Calculated properties

| Formula | Functional | Remark | Result |
|---|---|---|---|
| film of KErTe2(10-14) (R-3m) on CdSe(110) (F-43m) | r²SCAN+rVV10 | - | work of separation 0.600 J/m²; shortest distance across 2.85 Å; interface dipole -0.648 eV |
| film of ZnO(0001)A (P6_3mc) on GaS(0001) (P6_3/mmc), fit 2 | r²SCAN+rVV10 | - | work of separation 0.591 J/m²; shortest distance across 1.94 Å |
| film of Al(111) (Fm-3m) on InSe(0001) (P6_3/mmc), fit 2 | r²SCAN+rVV10 | this method failed a lab check: work of separation | work of separation 0.361 J/m² |
| film of Zr3GeO8(101) (I-42m) on ZnO(11-20) (P6_3mc), fit 2 | r²SCAN+rVV10 | - | work of separation 1.88 J/m²; shortest distance across 1.94 Å; interface dipole -0.479 eV |